Calculated properties

GaLa6Si2 (Immm)
functional: r2SCAN meta-GGA
N(E_F): 0.80 per eV per atom

W2VTa3 (P4/mmm)
functional: r2SCAN meta-GGA
N(E_F): 0.92 per eV per atom

NiSr2P2 (C2/m)
functional: r2SCAN meta-GGA
N(E_F): 0.41 per eV per atom

YPt3Zn2 (P63/mmc)
functional: r2SCAN meta-GGA
N(E_F): 0.39 per eV per atom

Zn11CoMg (C2/m)
functional: r2SCAN meta-GGA
N(E_F): 0.36 per eV per atom

Mg2NiPd (P4/mmm)
functional: r2SCAN meta-GGA
N(E_F): 0.34 per eV per atom

Pt6AlSn (P4/mmm)
functional: r2SCAN meta-GGA
N(E_F): 0.48 per eV per atom

Ga4Ir3NiY2 (P-4m2)
functional: r2SCAN meta-GGA
N(E_F): 0.44 per eV per atom

NbCu3O4 (I-42m)
functional: r2SCAN meta-GGA
N(E_F): 0.039 per eV per atom

Zn4Rh2La3 (C2/m)
functional: r2SCAN meta-GGA
N(E_F): 0.65 per eV per atom

HoNiGe2 (Cmcm)
functional: r2SCAN meta-GGA
N(E_F): 0.37 per eV per atom

IrRhVTa (I-4m2)
functional: r2SCAN meta-GGA
N(E_F): 0.58 per eV per atom

AlSr (Pmmn)
functional: r2SCAN meta-GGA
N(E_F): 0.42 per eV per atom

PdPt6Cu (Fm-3m)
functional: r2SCAN meta-GGA
N(E_F): 1.17 per eV per atom

GaNi2Ge (P21)
functional: r2SCAN meta-GGA
N(E_F): 0.42 per eV per atom

Tl2LiRb3F9 (P-3m1)
functional: r2SCAN meta-GGA
N(E_F): 0.11 per eV per atom